DFT results

At the PET-OMAD-S (machine-learned potential) level, the neutral iridium vacancy in CaIr$_{2}$Zn$_{4}$ (I4/mmm, No. 139) (28-atom cell, chemical potentials of the pure elements) shows an E$_{f}$ of 1.5 eV. According to vdW-DF-C09, neutral antisite tellurium on the iridium sublattice in La$_{7}$Ir$_{2}$Te$_{2}$ (Imm2, No. 44) (33-atom cell, chemical potentials of the pure elements) (remark: doubtful: it includes the strain energy of another functional's geometry) has an E$_{f}$ of -1.5 eV. According to DFT-PBEsol, a neutral oxygen interstitial in SrHOI (P6$_{3}$mc, No. 186) (32-atom cell, chemical potentials of the pure elements) has an E$_{f}$ of 0.2 eV. According to r2SCAN+SOC, a neutral Sb vacancy in LaYSbO2 (I4mm) (25-atom cell, from the pure elements) (remark: doubtful: it includes the strain energy of another functional's geometry) has an E$_{f}$ of 1.1 eV. At the DFT (LDA) level, neutral antisite tellurium on the arsenic sublattice (site 2 of 2) in La$_{6}$BiAs$_{3}$Te$_{2}$ (P$\bar{1}$, No. 2) (36-atom cell, chemical potentials of the pure elements) (remark: doubtful: it includes the strain energy of another functional's geometry) shows an E$_{f}$ of -0.2 eV. At the DFT-r2SCAN level, a neutral selenium interstitial in Cd$_{3}$Se$_{2}$Te (I$\bar{4}$m2, No. 119) (30-atom cell, chemical potentials of the pure elements) shows an E$_{f}$ of 1.2 eV. At the DFT-PBEsol level, neutral interstitial copper in TlIrCrO$_{6}$ (P312, No. 149) (27-atom cell, chemical potentials of the pure elements) (remark: doubtful) shows an E$_{f}$ of 0.2 eV. According to DFT-HSE06, neutral antisite chromium on the titanium sublattice in TiV$_{2}$Cr (P4/mmm, No. 123) (32-atom cell, chemical potentials of the pure elements) (remark: doubtful: it includes the strain energy of another functional's geometry) has an E$_{f}$ of 1.4 eV. At the r2SCAN+rVV10 level, a neutral Ta vacancy in Ta2CrS6 (C2/m) (36-atom cell, from the pure elements) shows an E$_{f}$ of 4.5 eV. According to DFT (LDA), the neutral magnesium vacancy (site 3 of 3) in Mg$_{3}$Zn$_{3}$S$_{4}$Te$_{2}$ (P3m1, No. 156) (36-atom cell, chemical potentials of the pure elements) (remark: doubtful: it includes the strain energy of another functional's geometry) has an E$_{f}$ of 2.8 eV. At the DFT-PBEsol level, the neutral arsenic vacancy in Al$_{3}$P$_{2}$As (P3m1, No. 156) (24-atom cell, chemical potentials of the pure elements) (remark: doubtful) shows an E$_{f}$ of 3.7 eV. According to DFT-HSE06, the neutral gallium vacancy (site 3 of 3) in In$_{2}$Ga$_{3}$Al$_{2}$Sb$_{7}$ (Imm2, No. 44) (28-atom cell, chemical potentials of the pure elements) (remark: doubtful: it includes the strain energy of another functional's geometry) has an E$_{f}$ of 3.1 eV. At the SevenNet-0 (machine-learned potential) level, the neutral silver vacancy in ScAgTe$_{2}$ (R3m, No. 160) (28-atom cell, chemical potentials of the pure elements) shows an E$_{f}$ of 0.1 eV. At the DFT-PBEsol level, a neutral Al vacancy (site 2 of 3) in In3Al3N4P2 (P1) (24-atom cell, from the pure elements) shows an E$_{f}$ of 3.1 eV. At the DFT-HSE06 level, the neutral titanium vacancy (site 3 of 3) in Ti$_{5}$Sn$_{2}$ (C2/m, No. 12) (supercell size: 28 atoms, chemical potential limit: Sn-rich) (remark: doubtful: it includes the strain energy of another functional's geometry) shows an E$_{f}$ of 1.6 eV. At the DFT-r2SCAN level, neutral antisite palladium on the tellurium sublattice (site 1 of 2) in SrPdTe (P$\bar{6}$m2, No. 187) (36-atom cell, chemical potentials of the pure elements) shows an E$_{f}$ of 2.7 eV. At the r2SCAN+SOC level, a neutral Rb vacancy in RbPd2F5 (Imma) (32-atom cell, from the pure elements) (remark: doubtful: it includes the strain energy of another functional's geometry) shows an E$_{f}$ of 4.3 eV. According to DFT-HSE06, the neutral gallium vacancy in ScTi$_{2}$Ga$_{4}$ (I4/mmm, No. 139) (28-atom cell, chemical potentials of the pure elements) (remark: doubtful: it includes the strain energy of another functional's geometry) has an E$_{f}$ of 2.4 eV. At the DFT-r2SCAN level, neutral antisite antimony on the indium sublattice in In$_{2}$SbBi (P$\bar{4}$m2, No. 115) (32-atom cell, chemical potentials of the pure elements) shows an E$_{f}$ of 1.5 eV. According to DFT-PBEsol, a neutral O vacancy (4-fold site) in Li2SiO3 (Cmc21) (36-atom cell, from the pure elements) has an E$_{f}$ of 5.7 eV. At the SCAN+rVV10 level, a neutral Sn interstitial in Zr6AuSn2 (P31m) (27-atom cell, from the pure elements) (remark: doubtful: it includes the strain energy of another functional's geometry) shows an E$_{f}$ of 2.1 eV. At the PET-OMat-S (machine-learned potential) level, neutral antisite phosphorus on the arsenic sublattice (site 1 of 3) in Al$_{6}$PAs$_{3}$Sb$_{2}$ (Pm, No. 6) (24-atom cell, chemical potentials of the pure elements) shows an E$_{f}$ of -0.2 eV. According to SevenNet-l3i5 (machine-learned potential), a neutral Cu-on-Li antisite in LiSr2CuO4 (P4/mmm) (32-atom cell, from the pure elements) has an E$_{f}$ of 1.9 eV. According to r2SCAN+rVV10, the neutral selenium vacancy (site 3 of 7) in W$_{3}$MoSSe$_{7}$ (Pm, No. 6) (24-atom cell, chemical potentials of the pure elements) has an E$_{f}$ of 3.2 eV.